Calculated properties

When rhombohedral In3GaO6 (R3) ((10-10) in-plane biaxial strain of +1.6%) is calculated with PBE, the effective mass of electrons is 0.16 m_e.